DFT results

Within r2SCAN, Ca4SiO2 (Pnma) (remark: the magnetic order is undecided) is found to have a net spin moment of 0.1 μ_B/atom.

ZrSc2O5 (P63/mmc) was studied in r2SCAN, where its net spin moment equals 0.0 μ_B/atom.

Within r²SCAN+rVV10, NiBBi (C2/m) is found to have a net spin moment of 0.0 μ_B/atom.

SnMo2Se5 (P312) was studied in r²SCAN+rVV10, where its net spin moment equals 0.0 μ_B/atom.

Within r2SCAN, Bi2TlK2F10 (P4/m) is found to have a net spin moment of 0.0 μ_B/atom.

In2SrGe6As2 (P-3m1) was studied in r2SCAN, where its net spin moment equals 0.0 μ_B/atom.

Within r2SCAN, Mo6V3In2S18 (P-1) is found to have a net spin moment of 0.0 μ_B/atom.

Within r2SCAN, LaAlZrO5 (P-1) is found to have a net spin moment of 0.0 μ_B/atom.